Simulation summary

With the study of a defect (r²SCAN+rVV10, against HSE06's band edges), we obtain for Se incorporated on the As sublattice in Sn2ZnMgAs4 [I-4] a ΔHf of the defect at EF = E_VBM + Eg/2 in its most favorable growth limit of 0.96 eV.

Calculations on Hf4Cu7ZnSi8 [P-42m] with DFT-r2SCAN yield a crystallographic density Dx of 8.46 g/cc, an energy relative to the most stable decomposition products of 79 meV/atom, an energy of cohesion of 4.91 eV/atom and a DOS at EF of 0.31 per eV per atom.